We ran TASK on V_O + S near the interface of a-ZrO2 on a-Al2O3 (0.1 Å from interface 1 on the amorphous Al2O3 side) (remark: one site in one model; a metastable level in HSE06; the same calculation in HSE06 missed its lab check) and found that its (+2/+1) charge transition level above the VBM of amorphous ZrO2 is 2.25 eV and its (+1/0) charge transition level above the VBM of amorphous ZrO2 is 0.88 eV.
When O-vacancy defect near the interface of an amorphous ZrO2 film on amorphous SiO2 (distance to interface 2 = 4.1 Å, in a-SiO2, Si coordination number 2) is calculated with HSE (remark: one site in one model; not converged with the cell's size; this method missed its lab check), the (+2/0) charge transition level above the VBM of amorphous ZrO2 is 2.19 eV, the trap depth below the conduction band of amorphous ZrO2, +2/0 transition is 2.87 eV, the (+2/0) charge transition level above the VBM of amorphous SiO2 is 2.69 eV and the trap depth below the conduction band of amorphous SiO2, +2/0 transition is 4.78 eV.